First-principles data

bcc wolfram, gold–vacancy pair, in the lowest-energy configuration along its migration path / DFT (r2SCAN) (remark: the same calculation in PBEsol missed its lab check) / algebraically smallest eigenvalue of P_ij, the elastic dipole tensor (positive if the crystal expands) -13.1 eV / second-largest principal component of the elastic dipole tensor (positive if the defect expands the lattice) -8.3 eV / elastic dipole tensor, max. principal value (> 0 for expansion) -8.3 eV
monoclinic gallia, tin on the gallium site next to zinc on the gallium site, charge 0, on the Ga site with 6 O at 1.94 to 2.07 Å, atom: Sn with 6 O at 1.99 to 2.12 Å, part of the defect / DFT (r2SCAN) / Sn Bader charge q (ground state) 2.56 e
Cl/Si0.5Ge0.5(100)-(2×1) at a coverage of one Cl on each dimer atom, etch step (*Ge)(*Si)GeCl2 + HCl(g) → (*Ge)GeCl3 + *SiH (HCl breaking the Ge-Si back bond; once the site has reacted with 1 Cl2), at the Ge initially bonded to Cl at 2.18 and 2.27 Å, Si at 2.44 Å and Ge at 2.52 Å, breaking its 2.44 Å bond, 1.22 nm² cell / r²SCAN+rVV10 (remark: includes the strain of a crowded layer; one random arrangement of the alloy) / zero-point energy term in the adsorption energy of the pre-reaction complex 0.03 eV / zero-point energy difference, product minus isolated reactants 0.07 eV
the aqueous cleavage of the Si-Ge bond of SiH2(GeH3)-GeH3 (a cluster model of SiGe) by HF2⁻, no further explicit waters, etchant at 1 mol/L, associative path / ωB97M-V/C-PCM//B3LYP-D4 (remark: this method missed its lab check; with so few waters the separated reactants lie too high, so the etchant seems too reactive) / G_rel of the reactant complex (RC) at 25 °C, with the infinitely separated reactants set to zero 27.0 kJ/mol / ΔG_TS1 relative to the sum of the isolated reactants (Si–F bond making, T = 25 °C) 60.5 kJ/mol / relative Gibbs energy of intermediate 1 (adduct, 25 °C, separated reactants = 0) 52.4 kJ/mol / G_rel(TS2) at 25 °C (Si–Ge bond rupture, isolated reactants = 0) 59.8 kJ/mol / free energy of intermediate 2, with the bond cleaved and a new group on the centre, relative to the isolated reactants at 25 °C 49.9 kJ/mol / G_rel of the 3rd TS (H transfer, T = 25 °C, zero at separated reactants) 54.9 kJ/mol
Sc:HfO2 in the non-polar Pbcn phase, with Sc on 6.25% of cation sites and compensating V_O on 1.56% of O sites, Hf30Sc2O63 SQS supercell, one configuration, matched to the polar phase's (001) plane at 0% biaxial strain, own lowest-energy orientation / r²SCAN+rVV10 / volume per cation 36.54 Å3 / σ_∥ (mean in-plane stress, tensile positive) 4.1 GPa
OH-terminated α-cristobalite SiO2(101) with 4.9 single Si-OH groups per nm², band of the O-H stretch of OH bonded to Hf and Si (one mode per cell) at the reacting site before the step Hf-O-H* + InMe3 → Hf-O-InMe2* + CH4 (earlier: HfCl4 binds at O-H and loses Cl as HCl, then H2O replaces the grafted group's Cl with OH, releasing HCl (three times)), lateral cell size 1.6 nm² / DFT (PBEsol) / avg. bond length (stretching bonds) 0.982 angstrom
bare aluminum (111) substrate, band of the antisymmetric C-H stretch of CH3 bonded to N (4 modes per cell) at the reacting site before the step SiMe3* → SiMe2* + Me* (earlier: SiMe3(NMe2) dissociates at its bond to NMe2), lateral cell size 1.1 nm² / rev-vdW-DF2 (remark: not checked against measurements) / surface-normal component of the infrared intensity per cell 9.7 km/mol
an extra Au atom in amorphous Si2N2O, charge +1, Fermi level at mid-gap, mean over cells' lowest sites / DFT (r2SCAN) (remark: not checked against measurements; a learned potential made the glass) / dissolution energy relative to bulk Au 2.69 eV / solution energy relative to a free Au atom -0.74 eV
bare rutile SnO2(110), ordered monolayer of the carboxylic acid C13H10O2 (R-COOH → RCOO* + H*, R = biphenyl-4-yl, H* on a surface anion), 3.11 molecules per nm², 2 per cell / r²SCAN+rVV10 on rev-vdW-DF2 geometries (remark: not checked against measurements; sensitive to the slab's thickness) / reaction energy per molecule relative to the uncoated surface and gas-phase molecules (negative = favorable) -3.18 eV
adsorbed CN on Ir(111) with preadsorbed N at 5.8 atoms/nm², simulation cell of 1.03 nm² in the surface plane / rev-vdW-DF2 / minimum adsorbate–surface C–Ir distance 1.96 angstrom / intramolecular C–N bond length of the adsorbed species 1.17 angstrom
defect complex of an oxygen vacancy and an added sulfur atom near the a-HfO2/a-In2O3 heterointerface, 6.5 Å deep in a-In2O3, measured from interface 1 / hybrid DFT (HSE06) (remark: one site in one model; a lower structure may be missing; not checked against measurements) / binding energy of S relative to a free S atom (positive if bound), charge state +2 before and after binding 2.64 eV / energy gain on capture of a free S atom (positive if bound), Fermi level at the centre of the a-In2O3 gap 2.64 eV / E_b(S) at E_F = E_C of a-In2O3 (vs. free S atom, E_b > 0 means bound) 3.78 eV
reaction Hf(MeCp)2* → Hf(MeCp)* + (MeCp)* on Hf/N-terminated HfN(100) / rev-vdW-DF2 (remark: this method puts whole depositions too far uphill) / reaction energy with each species adsorbed separately 0.27 eV
OsAl (No. 221), beryllium on the osmium site / DFT (r2SCAN) (remark: not checked against measurements) / dissolution energy of Be with elemental bulk Be and Os as reference states 0.70 eV
amorphous ternary oxide containing gallium and zinc in a mole ratio of 5 to 1, O atom (bonded to 3 Ga; 2.67 Å from the defect) at an O vacancy with two H 2.7 and 4.2 Å away (charge +2; as one H on metal and a hydroxyl; the missing O was bonded to 3 Ga; the metals nearest to the vacant site are Ga at 2.0 Å, Ga at 2.1 Å, Ga at 2.4 Å, Ga at 2.8 Å and Ga at 3.4 Å) / DFT (r2SCAN) (remark: such values missed their lab check; a learned potential made the glass) / nuclear quadrupole coupling constant C_Q of ¹⁷O 5.30 MHz / electric field gradient asymmetry parameter 0.26
the gas-phase ligand exchange Mo(CH2CHCH2)Cp(CO)2 + TiCl4 → MoCpCl(CO)2 + Ti(CH2CHCH2)Cl3 / PW6B95-D3(BJ)//ωB97X-D3(BJ) (remark: not checked against measurements) / relative enthalpy ΔH of the singlet TS in step 2 of 2 at 298 K (separated reactants as zero) 136.4 kJ/mol
reaction I2* → 2 I* on Ni/Si-terminated NiSi(111) precovered with 13.0 O per nm², simulation cell of 1.16 nm² in the surface plane / harmonic transition-state theory on r²SCAN+rVV10//rev-vdW-DF2 (remark: the same calculation in rev-vdW-DF2 missed its lab check on clean surfaces' barriers; the surface itself rearranges; the layer rearranges into a lower form than its reference; an adsorbed state may be short-lived; the layer has a lower arrangement that the search missed; counts from the reactant's rearranged layer; the top may be too high, as its layer is in a higher form than the reactant's; may include a further rebuilding of the surface; only an estimate, as no saddle converged) / log10 k_fwd (s⁻¹) at 200 °C 13.0 / log10 k_fwd (s⁻¹) at 300 °C 13.1 / log10 k_fwd (s⁻¹) at 400 °C 13.1